Computed values

## Σ3(110)/(114)[1-10] asymmetric tilt GB in diamond cubic C
HSE06 results
remark: not checked against measurements; may depend on the cell's size
work of separation: 9.04 J/m²

## β-Si3N4(0001) with NH2 and NH coverages of 6.0 and 6.0 nm⁻², band of the scissor of NH2 bonded to Si (2 modes per cell) at the reacting site before the step N-H* + SiMe3Cl → N-SiMe3* + HCl, A_cell = 1.5 nm²
PBEsol results
remark: such values missed their lab check in r2SCAN+rVV10
harmonic wavenumber (intensity-weighted mean): 1441 cm-1